Computed values

CAtN (space group R3m, No. 160); r2SCAN+D3(BJ) (remark: doubtful); hole mass (harmonic mean over directions): 1.268 m_e
CrMnF₅ (space group C2/c, No. 15); PBEsol+DMFT; calculated band gap: 3.9 eV
InTe₂ (space group P6₃/mmc, No. 194); rVV10; density: 6.338 g/cm³; mean distance to the nearest neighbour: 3.076 Å; lattice constant a: 4.232 Å; lattice constant c: 12.50 Å; shortest distance from In to another atom: 3.076 Å
MgCaPH (space group R3̄m, No. 166); GGA-PBEsol; hole mass (harmonic mean over directions): 0.357 m_e; shear modulus (Hill average): 39.07 GPa; Young's modulus (Hill average): 94.18 GPa; elastic constant C11: 113.3 GPa; elastic constant C12: 36.55 GPa
Sn₂FeCa (space group Cmcm, No. 63); GGA-PBEsol; magnetic moment: 0.0 μB per atom
HfSn2PtS8 (space group P2/m); HSE06+D3(BJ); calculated band gap: 1.7 eV
TaYMg₂O₆ (space group R3, No. 146); MACE-MPA-0 (machine-learned potential); shear modulus (Hill average): 75.18 GPa; Young's modulus (Hill average): 191.1 GPa; elastic constant C11: 251.7 GPa; elastic constant C12: 100.5 GPa; elastic constant C13: 79.41 GPa; elastic constant C33: 230.6 GPa
CoIrLaCa (space group Amm2, No. 38); PET-OMat-S (machine-learned potential); formation energy: -0.3 eV per atom